Computed values

Formula & Symmetry & Method & Result \\
\hline
Ti6TaIr5 & Immm & r2SCAN & imaginary part of the dielectric constant due to interband transitions at 0.5 eV 49; imaginary part of the dielectric constant due to interband transitions at 0.75 eV 45; imaginary part of the dielectric constant due to interband transitions at 1 eV 50; imaginary part of the dielectric constant due to interband transitions at 1.25 eV 45; imaginary part of the dielectric constant due to interband transitions at 1.5 eV 40; imaginary part of the dielectric constant due to interband transitions at 2 eV 34 \\
monoclinic CuMnP2Se6 & C2 & r2SCAN+rVV10 & first-neighbor distance r(P–Se) 2.19 Å; first-neighbor distance r(Cu–Se) 2.56 Å; first-neighbor distance r(Mn–Se) 2.64 Å \\
monoclinic C4H14CdCl4N2 & P21/c & r2SCAN+rVV10 & first-neighbor distance r(N–H) 1.03 Å; first-neighbor distance r(H–C) 1.09 Å; first-neighbor distance r(H–Cl) 2.15 Å; first-neighbor distance r(Cd–Cl) 2.52 Å \\
monoclinic RePO5 & C2/c & r2SCAN & formation energy relative to the convex hull 0.0 meV/atom; atomisation energy per atom 5.60 eV atom⁻¹; D_calc 4.82 g/cm³; formation energy with SOC -2.000 eV atom⁻¹ \\
C2H10N2O8P2Zn2 & C2/c & r2SCAN+rVV10 & hydrostatic pressure coefficient of the energy gap 61.0 meV/GPa; computed hydrostatic deformation potential of the gap (dE_g/dlnV) -2.16 eV; computed derivative of the smallest direct gap with respect to ln V -2.16 eV; incompressibility K 35.4 GPa \\
orthorhombic CsNpTaO6 & Imma & r2SCAN & computed energy band gap 1.9 eV \\
trigonal C4H6EuN3O7 & P3221 & r2SCAN+rVV10 & valence-band hole effective mass within the ab plane 20 m_e \\
triclinic C14H17NO & P-1 & r2SCAN+rVV10 & occupation n_2p per C atom 2.9; C 2p-band center vs. VBM (occupied states) -4.75 eV; occupation n_1s per H atom 0.7; H 1s-band center vs. VBM (occupied states) -5.25 eV; occupation n_2p per O atom 4.5; O 2p-band center vs. VBM (occupied states) -4.71 eV \\
trigonal CaTiTeO6 & P312 & r2SCAN & electron DOS effective mass 1.1 m_e; effective DOS N_c (T = 300 K) 2.8e+19 cm^-3; energy offset of the second conduction band from the first 1.01 eV; effective mass of a hole (m*_h) 6.5 m_e; valence band DOS mass 13 m_e; valence-band effective DOS at 300 K 1.1e+21 cm^-3 \\
tetragonal Ba4InO & I41/a & r2SCAN & log-log slope of magnetic moment versus volume 0.51; incompressibility K 16.7 GPa \\
monoclinic Zr2PtGe & P21/m & r2SCAN & mean atomic volume 19 A^3/atom \\
Ba4AgP & P4/mmm & r2SCAN & resistivity × MFP, worst axis 64.0 ×10⁻¹⁶ Ω m² \\
orthorhombic MoIr2 & Cmcm & r2SCAN & resistivity × MFP, worst axis 13.8 ×10⁻¹⁶ Ω m² \\
Mg2Sc3TiS8 & R-3m & r2SCAN & mean atomic volume 21 A^3/atom \\
monoclinic AgRhF5 & C2/c & r2SCAN shifted to the HSE06 gap & static refractive index n(0) 2.97; high-frequency dielectric constant 8.85; refractive index at 589 nm 1.72; optical birefringence (λ → ∞) 1.956; refractive-index anisotropy at 589 nm 0.830; lowest photon energy with direct absorption coefficient α_dir ≥ 1 μm⁻¹ 0.99 eV \\
MgCoPt2 & P4/mmm & r2SCAN & computed energy band gap 0.0 eV \\
tetragonal K2ReCl5F & I4mm & r2SCAN+rVV10 & valence-band hole effective mass within the ab plane 2.9 m_e; m_h* along c 1.7 m_e \\
AgPtF4 & I4/mcm & r2SCAN shifted to the HSE06 gap & ordinary index n_o at 589 nm (E ⊥ c) 2.73; refractive index n_c at 589 nm 2.45 \\
Ag2FeSbO6 & P21/c & r2SCAN+U & m_e* along b 2.4 m_e; electron effective mass along a direction 5° from [001] 8.2 m_e \\
orthorhombic YHfRh & Pnma & r2SCAN & imaginary part of the dielectric constant due to interband transitions at 0.5 eV 69; imaginary part of the dielectric constant due to interband transitions at 0.75 eV 39; imaginary part of the dielectric constant due to interband transitions at 1 eV 25; imaginary part of the dielectric constant due to interband transitions at 1.25 eV 19; imaginary part of the dielectric constant due to interband transitions at 1.5 eV 20; imaginary part of the dielectric constant due to interband transitions at 2 eV 17 \\
Sc2TiO5 & Pnma & r2SCAN & mean atomic volume 11 A^3/atom \\
tetragonal K2MgCrF6 & I4/mmm & r2SCAN+SOC & magnetocrystalline anisotropy K 0.50 MJ/m³; anisotropy energy E_ani 0.43 meV per magnetic atom; μ₀H_a 3.7 T; hardness parameter κ 2.33; theoretical maximum energy product 23 kJ/m³; spin magnetization 0.34 T \\
LaZnZr2N4 & Cmcm & r2SCAN & free-carrier plasma frequency 2.74 eV; RMS Fermi velocity 4.85 ×10⁵ m/s; product of resistivity and mean free path 36.0 ×10⁻¹⁶ Ω m²; minimum plasma frequency 1.41 eV; ω_p,max 4.28 eV; ρ_0λ along the best axis 16.9 ×10⁻¹⁶ Ω m² \\
Sr2GaAlS5 & Cmc21 & r2SCAN shifted to the HSE06 gap & static refractive index n(0) 2.28; high-frequency dielectric constant 5.18; refractive index at 589 nm 2.37; optical birefringence (λ → ∞) 0.056; refractive-index anisotropy at 589 nm 0.071; ν_d 19 \\
tetragonal ScNbNi4Al2 & P4/mmm & r2SCAN & imaginary part of the dielectric constant due to interband transitions at 0.5 eV 54; imaginary part of the dielectric constant due to interband transitions at 0.75 eV 43; imaginary part of the dielectric constant due to interband transitions at 1 eV 23; imaginary part of the dielectric constant due to interband transitions at 1.25 eV 16; imaginary part of the dielectric constant due to interband transitions at 1.5 eV 13; imaginary part of the dielectric constant due to interband transitions at 2 eV 15 \\
orthorhombic BaNi2Ge2 & Pnma & r2SCAN & mean atomic volume 20 A^3/atom \\
triclinic C10H12F6FeN4O6S2 & P-1 & HSE06 & computed energy band gap 3.8 eV \\
tetragonal Ba2IrO4 & I4/mmm & r2SCAN & occupation n_5p per Ba atom 5.9; occupied Ba 5p band center relative to the Fermi level -12.09 eV; occupation n_5d per Ir atom 6.7; occupied Ir 5d band center relative to the Fermi level -3.77 eV; occupation n_2p per O atom 5.1; occupied O 2p band center relative to the Fermi level -3.59 eV \\
rhombohedral YScO2 & R-3m & r2SCAN & imaginary part of the dielectric constant due to interband transitions at 3 eV 1.6; imaginary part of the dielectric constant due to interband transitions at 5 eV 1.8 \\
HfNb2Au & P4mm & r2SCAN & mean Bader basin volume V_Bader of Hf 15.5 Å³; mean Bader basin volume V_Bader of Nb 17.8 Å³; mean Bader basin volume V_Bader of Au 23.6 Å³ \\
cubic WCrMnGa & F-43m & r2SCAN & free-carrier plasma frequency 2.74 eV; RMS Fermi velocity 2.19 ×10⁵ m/s; product of resistivity and mean free path 15.6 ×10⁻¹⁶ Ω m²; transport spin polarization -99 % \\
CeAs & Fm-3m & r2SCAN+rVV10 & mean Bader basin volume V_Bader of Ce 21.8 Å³; mean Bader basin volume V_Bader of As 33.7 Å³ \\